compound; system; theory; remark; In 3d chemical shift in binding energy, referenced to the average of all In sites in the defect-free film [eV]
InGaZnO4 (amorphous, low density, 5.24 g/cm³); "In atom (neighbours O at 2.06, 2.13, 2.20, 2.26, 2.30 and 2.32 Å; nearest metal Ga at 3.06 Å), defect-free, quenched sample 3"; HSE06 ΔSCF on r2SCAN geometries; "not checked against measurements; a learned potential made the glass"; -0.54